Tb3CuSiS7 (P63): theory against experiment

Density
- calculated, r2SCAN meta-GGA: 5.44 g/cm³
- measured: 5.493 g/cm³ (hexagonal, calculated from X-ray cell)